Computed values

Crystal	Space group	experimental value	Functional	Energy of formation [eV per atom]
NbSi2	P6_222, No. 180	formation enthalpy -138.1 kJ/mol (hexagonal, 298 K)	PBEsol on rescaled r²SCAN geometries	-0.66